Calculated properties

Crystal; Case; Theory; Remark; Result
clean Pt(111) single-crystal surface; ordered monolayer of the carboxylic acid C3H6O2 (R-COOH → RCOO* + ½ H2, R = ethyl); optB88-vdW on rev-vdW-DF2 geometries; "not checked against measurements; a small difference, which magnifies errors"; "reaction energy ΔEr per molecule inserted into the monolayer (from 3.75 to 4.28 molecules/nm², negative if downhill) -0.9 eV; reaction energy ΔEr per molecule inserted into the monolayer (from 4.28 to 5.00 molecules/nm², negative if downhill) -0.7 eV"
non-crystalline ZrSiO₄; reaction Zr-O + NH3 → Zr-NH2 + H-O of one molecule with one Zr-O bond, average of 3 typical bonds; rev-vdW-DF2 on r2SCAN+rVV10 geometries; "barely checked against measurements; a learned potential made the glass; probably about 0.2 eV too low, to judge by coupled cluster on molecules; the search is unsure in glasses with a metal; at some sites the attacked bond doesn't fully break; at some sites it includes a lasting rearrangement of the glass"; saddle-point energy (isolated molecule + pristine glass taken as zero) 2.12 eV